non-crystalline InGaZnO4 formed by cooling at 270 kelvin per picosecond, O atom (bonded to 2 In and 2 Zn; 3.97 Å from the defect) at interstitial H (charge -1; as a hydroxyl; nearest metals Ga at 2.4 Å, In at 2.5 Å, Zn at 2.6 Å, In at 2.7 Å and Zn at 2.7 Å) by DFT (r2SCAN) (remark: not checked against measurements; a learned potential made the glass; it may ionize in a larger cell; metals trap two of the electrons, and in HSE06 such forms are almost never as stable as charge +1; includes a lasting rearrangement of the glass; without the cell's charged background, about 0.2 eV higher per unit of positive charge; with the core hole its sign may differ) => O 1s binding energy shift without final-state effects, relative to the O average in the defect-free film 0.04 eV, initial-state contribution to the O 1s binding energy shift, referenced to the same atom with no defect present -0.04 eV